{"compound": "ZnMg₅Ge₃O₁₂", "space_group": "P1, #1", "method": "SevenNet-l3i5 (machine-learned potential)", "transverse speed of sound in a polycrystal [km/s]": 2.955, "elastic Debye temperature [K]": 413.0}
{"compound": "V2AlC MAX phase", "space_group": "P63/mmc", "system": "Mn substituting for V, 1 in 16", "method": "OFR2", "density of states within about 0.4 eV of the Fermi level [states/eV per atom]": 0.594}